Computed values

r²SCAN+rVV10 run on InSbSe (space group Cm) finished: E above hull = 31 meV/atom, E_coh = 3.12 eV atom⁻¹, ρ_calc = 5.93 g/cm3, E_form (SOC) = -0.404 eV atom⁻¹